Simulation summary

intermetallic Sc4RhCo2Ag [R-3m, #166] by PET-OMat-S (machine-learned potential) => enthalpy of formation -0.46 eV per atom
scandium lead tantalum oxide (ScPb2TaO6) [P4/mbm, #127] by SevenNet-l3i5 (machine-learned potential) => enthalpy of formation -2.35 eV per atom